r2SCAN + spin-orbit coupling predicts that Cu2NiSe2 (space group Ibam) has a Se orbital magnetic moment (spin quantization axis along b) of -0.002 μB, a Cu orbital magnetic moment (spin quantization axis along a) of 0.001 μB, a Ni orbital magnetic moment (spin quantization axis along a) of 0.047 μB and a Se orbital magnetic moment (spin quantization axis along a) of 0.001 μB. r2SCAN + spin-orbit coupling predicts that orthorhombic MnCuAs (copper manganese arsenide) (space group No. 62) has a Mn orbital magnetic moment (spin quantization axis along b) of 0.011 μB and a Mn orbital magnetic moment (spin quantization axis along a) of 0.013 μB. r2SCAN + spin-orbit coupling predicts that monoclinic La2MgCrO6 (space group No. 12) has an orbital moment μL of Cr for spins parallel to [−0.30 0 1] of -0.031 μB. r2SCAN + spin-orbit coupling gives orthorhombic VFeCoIr (space group No. 47) a V orbital magnetic moment (spin quantization axis along b) of -0.022 μB, a Fe orbital magnetic moment (spin quantization axis along b) of 0.081 μB, an Ir orbital magnetic moment (spin quantization axis along b) of 0.044 μB, a V orbital magnetic moment (spin quantization axis along a) of -0.018 μB and a Fe orbital magnetic moment (spin quantization axis along a) of 0.064 μB. r2SCAN + spin-orbit coupling gives tetragonal NbV2Ir3 (space group No. 123) a Nb orbital magnetic moment (spin quantization axis along a) of -0.008 μB. r2SCAN + spin-orbit coupling predicts that V4CrGa (space group C2/m) has a Cr orbital magnetic moment (spin quantization axis along [1 0 −3]) of -0.010 μB and a Cr orbital magnetic moment (spin quantization axis along b) of -0.013 μB. r2SCAN + spin-orbit coupling gives rhombohedral YMg3Co8 (space group No. 160) an Y orbital moment for magnetization along the c axis of -0.015 μB and an Y orbital magnetic moment (spin quantization axis along a) of -0.015 μB. r2SCAN + spin-orbit coupling gives FeRh4In3 (space group P4/mmm) a Fe orbital moment for magnetization along the c axis of 0.063 μB and a Fe orbital magnetic moment (spin quantization axis along a) of 0.052 μB. r2SCAN + spin-orbit coupling gives rhombohedral CaMg2Co9 (space group No. 166) a Ca orbital moment for magnetization along the c axis of -0.007 μB. r2SCAN + spin-orbit coupling gives Ag2CoCr2S6 (space group C2/m) a Cr orbital magnetic moment (spin quantization axis along [3 0 −4]) of -0.023 μB and a Cr orbital magnetic moment (spin quantization axis along b) of -0.019 μB. r2SCAN + spin-orbit coupling predicts that tetragonal Mn2Pt9Zn (space group No. 123) has a Mn orbital moment for magnetization along the c axis of 0.023 μB and a Mn orbital magnetic moment (spin quantization axis along a) of 0.025 μB. r2SCAN + spin-orbit coupling predicts that CrSnSe3 (space group R-3) has a Cr orbital moment for magnetization along the c axis of -0.005 μB, a Se orbital moment for magnetization along the c axis of 0.007 μB, a Cr orbital magnetic moment (spin quantization axis along a) of -0.006 μB and a Se orbital magnetic moment (spin quantization axis along a) of 0.006 μB. r2SCAN + spin-orbit coupling gives tetragonal ZrFeCoP2 (space group No. 119) a Fe orbital moment for magnetization along the c axis of 0.017 μB, a Co orbital moment for magnetization along the c axis of 0.013 μB, a Fe orbital magnetic moment (spin quantization axis along a) of 0.020 μB and a Co orbital magnetic moment (spin quantization axis along a) of 0.008 μB. r2SCAN + spin-orbit coupling predicts that tetragonal AgFeS2 (silver iron disulfide) (space group No. 122) has a Fe orbital moment for magnetization along the c axis of 0.034 μB and a Fe orbital magnetic moment (spin quantization axis along a) of 0.034 μB. r2SCAN + spin-orbit coupling predicts that Li4TaVO6 (space group C2) has an orbital moment μL of V for spins parallel to [1 −0.13 0.75] of -0.029 μB and an orbital moment μL of V for spins parallel to [0.38 1 0.21] of -0.030 μB. r2SCAN + spin-orbit coupling gives tetragonal ZrMnIr2 (space group No. 123) a Mn orbital moment for magnetization along the c axis of 0.049 μB, an Ir orbital moment for magnetization along the c axis of 0.026 μB, a Mn orbital magnetic moment (spin quantization axis along b) of 0.045 μB and an Ir orbital magnetic moment (spin quantization axis along b) of 0.007 μB. r2SCAN + spin-orbit coupling predicts that BiAlCrO6 (space group P42nm) has a Cr orbital magnetic moment (spin quantization axis along a) of -0.030 μB. r2SCAN + spin-orbit coupling predicts that orthorhombic TlMnScSe3 (space group No. 63) has an orbital moment μL of Mn for spins parallel to [−0.60 1 0] of 0.023 μB and an orbital moment μL of Mn for spins parallel to [1 0.05 0] of 0.022 μB. r2SCAN + spin-orbit coupling gives monoclinic Ca2Co2P2N (space group No. 12) an orbital moment μL of Co for spins parallel to [0.54 0 1] of 0.022 μB and an orbital moment μL of Co for spins parallel to [−0.95 0 1] of 0.021 μB. r2SCAN + spin-orbit coupling predicts that orthorhombic K4EuP2S8 (space group No. 72) has a Eu orbital magnetic moment (spin quantization axis along b) of -0.040 μB and a Eu orbital moment for magnetization along the c axis of -0.040 μB. r2SCAN + spin-orbit coupling gives rhombohedral CrPt2Sn4 (space group No. 166) a Pt orbital moment for magnetization along the c axis of 0.007 μB, a Cr orbital magnetic moment (spin quantization axis along a) of -0.004 μB and a Pt orbital magnetic moment (spin quantization axis along a) of 0.003 μB. r2SCAN + spin-orbit coupling predicts that Ca2MnPt3 (space group R-3m) has a Ca orbital moment for magnetization along the c axis of -0.001 μB, a Mn orbital moment for magnetization along the c axis of 0.022 μB and a Ca orbital magnetic moment (spin quantization axis along a) of -0.003 μB. r2SCAN + spin-orbit coupling predicts that CuFeS2 (space group I-42d) has a Fe orbital moment for magnetization along the c axis of 0.040 μB and a Fe orbital magnetic moment (spin quantization axis along [1 −1 0]) of 0.038 μB. r2SCAN + spin-orbit coupling predicts that monoclinic Fe5Ni5Cu2 (space group No. 12) has an orbital moment μL of Cu for spins parallel to [0.08 0 1] of 0.006 μB. r2SCAN + spin-orbit coupling gives monoclinic MnVS4 (space group No. 10) an orbital moment μL of Mn for spins parallel to [1 0 −0.08] of 0.002 μB, an orbital moment μL of V for spins parallel to [1 0 −0.08] of -0.020 μB and a Mn orbital magnetic moment (spin quantization axis along b) of 0.002 μB. r2SCAN + spin-orbit coupling predicts that hexagonal MnMoS4 (manganese tetrathiomolybdate) (space group No. 187) has a Mn orbital moment for magnetization along the c axis of 0.014 μB and a Mn orbital magnetic moment (spin quantization axis along [1 −1 0]) of 0.000 μB. r2SCAN + spin-orbit coupling gives MnCrO3 (space group P-1) an orbital moment μL of Mn for spins parallel to [0.37 0.48 1] of -0.002 μB and an orbital moment μL of Cr for spins parallel to [0.37 0.48 1] of -0.023 μB. r2SCAN + spin-orbit coupling gives Mn2Ni9Te (space group P4/mmm) a Mn orbital moment for magnetization along the c axis of 0.013 μB and a Mn orbital magnetic moment (spin quantization axis along a) of 0.014 μB. r2SCAN + spin-orbit coupling gives orthorhombic LiMnAsO4 (lithium manganese arsenate) (space group No. 62) a Mn orbital magnetic moment (spin quantization axis along a) of 0.001 μB and a Mn orbital moment for magnetization along the c axis of 0.002 μB. r2SCAN + spin-orbit coupling gives tetragonal LaMnCoC2 (space group No. 119) a Mn orbital moment for magnetization along the c axis of 0.004 μB and a Mn orbital magnetic moment (spin quantization axis along a) of 0.023 μB. r2SCAN + spin-orbit coupling gives tetragonal FeRhGa2 (space group No. 123) a Fe orbital moment for magnetization along the c axis of 0.052 μB, a Fe orbital magnetic moment (spin quantization axis along a) of 0.049 μB and a Rh orbital magnetic moment (spin quantization axis along a) of 0.019 μB. r2SCAN + spin-orbit coupling gives tetragonal MnRh2Ir (space group No. 119) a Mn orbital moment for magnetization along the c axis of 0.025 μB and a Mn orbital magnetic moment (spin quantization axis along [110]) of 0.044 μB.